DFT results

| formula | space group | system | measured | functional | remark | result |
|---|---|---|---|---|---|---|
| ordered TaTe₀.₅Se₁.₅ | #194 | (0001) surface, slab: large | - | DFT (r2SCAN) | - | OOH adsorption energy (r2SCAN) 4.44 eV |
| MnFeAs | F-43m | - | - | DFT (r2SCAN) | - | formation enthalpy -0.1 eV per atom |
| AgCuZnGeS₄ | #82 | (213) surface | - | DFT (r2SCAN) | may be polar | surface energy per unit area 0.6 J m-2 |
| TiAl4C4 | P-3m1 | - | - | DFT (r2SCAN) | - | formation enthalpy -0.3 eV per atom |
| CaPb₂S₃ | #71 | - | - | r2SCAN+rVV10 | - | bulk modulus 61 GPa |
| CsNb₃O₆ | #189 | - | - | r2SCAN+rVV10 | - | average volume per atom 17 Å^3/atom |
| Sr₄AgTa₃O₁₂ | #14 | (010) surface | - | DFT (r2SCAN) | - | ionization potential (IP) 2.6 eV |
| Cd₄S₇ | #146 | - | - | DFT (r2SCAN) | - | average volume per atom 23 Å^3/atom |
| RbPt₃In₅Ga | #59 | - | - | r2SCAN+rVV10 | metallic, and in good metals electrons carry most of the heat | Debye-averaged speed of sound 1.50 km/s; fastest elastic wave speed in any crystal direction 3.40 km/s; minimum sound velocity over all directions 1.07 km/s; acoustic impedance Z (polycrystal) 24.4 MRayl; minimum lattice thermal conductivity at 300 K (Cahill model) 0.36 W/mK |
| GaSiHSe | #62 | - | - | DFT (r2SCAN) | - | average volume per atom 20 Å^3/atom |
| MgBeTe₂ | #122 | Sb_Te center | - | r2SCAN+rVV10, against HSE06's band edges | - | donor CTL below the CB minimum 2.53 eV; acceptor charge transition level referenced to the VBM 0.97 eV; distance of the deepest charge transition level from the closer band edge 0.97 eV; acceptor-related emission peak energy 1.57 eV; defect capture barrier Eb (classical) 1.99 eV |
| Nb2IF4 | Im-3m | - | - | r2SCAN+rVV10 | - | bulk modulus 28 GPa |
| tetragonal InTe | I4/mcm | - | formation enthalpy -17.2 kcal/mol, or -0.373 eV/atom (298 K) | r2SCAN+rVV10 | - | formation enthalpy -0.4 eV per atom |
| Li3Mn2TaO6 | Fddd | - | - | r2SCAN+U | - | highest magnetic moment on any atom 4.20 Bohr magnetons; spontaneous magnetization 0.00 T; E(lowest non-FM order) − E(FM) -46 meV per magnetic atom |
| CuMn₂GaO₆ | #15 | - | - | r2SCAN+U | - | formation enthalpy -1.7 eV per atom |
| C40 titanium disilicide | #180 | - | - | DFT (r2SCAN) | - | net magnetization 0.0 Bohr magnetons per atom |
| Li₂Si₂O₅ (lithium disilicate) | #13 | - | Li2Si2O5 (phase not stated): density 2.45 g/cm³ (single crystal) | DFT (r2SCAN) | - | crystallographic density Dx 2.38 g/cm³; decomposition energy (negative if stable) -1 meV atom⁻¹; atomization energy per atom 5.80 eV per atom |
| Sr₂PdO₃ | #71 | - | - | hybrid DFT (HSE06) | - | computed band gap 2.0 eV |
| Ge₃TeSe₂ | #156 | - | - | r2SCAN+rVV10 | - | net magnetization 0.0 Bohr magnetons per atom |
| Sn(SeO₄)F₂ | #85 | - | - | r2SCAN+rVV10 | - | formation enthalpy -1.4 eV per atom |
| θ-tantalum nitride | #187 | (101̄0) surface | - | RPBE | - | DFT (RPBE) adsorption energy for N* -1.26 eV |
| TaMo13As | P4/nmm | - | - | DFT (PBEsol) | - | average volume per atom 16 Å^3/atom |
| CsTlF3 | Fm-3m | - | - | r2SCAN+rVV10 | - | crystallographic density Dx 6.12 g/cm³; decomposition energy (negative if stable) 6 meV atom⁻¹; atomization energy per atom 3.63 eV per atom |
| Ni₂GeTe | #156 | - | - | DFT (r2SCAN) | - | formation enthalpy -0.2 eV per atom |
| W4TeS7 | R3m | (01-18) surface | - | r2SCAN+D4 | may be polar | surface energy per unit area 0.9 J m-2 |
| Sc₃Hf₃Hg₂PbB₈N | #156 | - | - | DFT (r2SCAN) | - | net magnetization 0.0 Bohr magnetons per atom |
| GaSnI₄ | #12 | - | - | DFT (r2SCAN) | - | net magnetization 0.0 Bohr magnetons per atom |
| ordered Mg₀.₅Cd₀.₅Te | #155 | - | - | r2SCAN+rVV10 | - | G 7 GPa; tensile modulus 19 GPa |
| IrP₂O₆ | #15 | - | - | r2SCAN+rVV10 | - | computed band gap 1.9 eV |
| Cd₁₄SnSe₁₆ | #28 | - | - | r2SCAN+rVV10 | - | crystallographic density Dx 5.56 g/cm³; decomposition energy (negative if stable) 14 meV atom⁻¹; atomization energy per atom 2.79 eV per atom |
| Co₂VSi | #225 | - | - | DFT (r2SCAN) | - | formation enthalpy -0.5 eV per atom |
| BaPbBiSbO₆ | #146 | - | - | hybrid DFT (HSE06) | - | computed smallest valence-to-conduction band separation at the same k-point 3.71 eV; computed Eg^SOC 2.78 eV |